{"formula": "Sr2PtZn", "sg": "No. 160", "xc": "MS1", "DOS within ~0.2 eV of EF [states/eV per atom]": 0.573, "average band velocity magnitude at EF [10⁵ m/s]": 5.192}